DFT results

ordered Ga$_{0.5}$Al$_{0.5}$As in P3m1, #156, (0001) in-plane biaxial strain of +1.5%; HSE06@PBE; theoretical energy band gap: 1.33 eV
PdPt$_{3}$SiGe$_{3}$ in Pm, #6, (001) in-plane biaxial strain of -0.5%; r²SCAN; theoretical energy band gap: 0.00 eV
ordered Zn$_{0.5}$Hg$_{0.5}$S in R3m, #160; GGA-PBE; theoretical energy band gap: 0.35 eV
GeGa$_{2}$Sb$_{2}$S$_{7}$ in P3m1, #156; HSE; theoretical energy band gap: 0.81 eV